Simulation summary

amorphous SiO2 with a surface OH density of 4.1 nm⁻², intact adsorbed WCl6, coverage 0.69 per nm² by r²SCAN on r²SCAN+rVV10 geometries (remark: one small patch, and a learned potential made the glass; the surface is metastable, as it has a lower form) → shift of the vacuum level by the adsorbate (relative to the adsorbate-free surface) -0.07 eV
hydroxylated monoclinic HfO2(001), with 7.6 bridging OH per nm², adsorbed product of the step O-H* + O-HfCl3* → (O)2HfCl2* + HCl (earlier: HfCl4 binds at O-H and loses Cl as HCl), coverage 0.95 per nm² by r²SCAN on r²SCAN+rVV10 geometries (remark: the product may have lower forms) → shift of the vacuum level by the adsorbate (relative to the adsorbate-free surface) 0.72 eV
Si0.5Ge0.5(100)-(2×1), with one H on each dimer atom, adsorbed product of the step Si-H* + WF6 → Si-WF5* + HF, coverage 0.82 per nm² by r²SCAN on r²SCAN+rVV10 geometries (remark: one random arrangement of the alloy; the product may have lower forms) → shift of the vacuum level by the adsorbate (relative to the adsorbate-free surface) 0.44 eV
(2×1)-reconstructed Si(100) surface with each dimer atom capped by one H, adsorbed atomic F, coverage 0.85 per nm² by r²SCAN on r²SCAN+rVV10 geometries (remark: a bond of the surface opens) → shift of the vacuum level by the adsorbate (relative to the adsorbate-free surface) 0.07 eV